First-principles data

compound; space group; theory; theoretical smallest direct gap [eV]
C4H12ORe; C2/c; DFT-HSE06; 3.39